SnAu [R-3m, no. 166] was studied in DFT (PBEsol) (remark: doubtful), where its shortest Au–X distance (X any atom) equals 2.833 Å.
SrYAuS3 [P2_1/m, no. 11] was studied in DFT (PBEsol), where its shortest Au–X distance (X any atom) equals 2.496 Å.